First-principles data

rSCAN run on (100)-oriented Sb₂OS₂ surface (space group Cmc2₁, orthorhombic), 7.7 Å thick (remark: doubtful: it includes the strain energy of another functional's geometry) finished: γ_surf = 0.26 J/m²
DFT (PBEsol) run on (101)-oriented WMo₆ surface (space group I4/mmm, tetragonal), 9.3 Å thick finished: γ_surf = 3.61 J/m²